B2GP-PLYP-D3(BJ)//ωB97X-D3(BJ) run on gas-phase dissociative electron attachment e⁻ + VO(OiPr)2 → V(OiPr)2 + O⁻ (remark: not checked against measurements) finished: thermochemical threshold at 0 K = 4.97 eV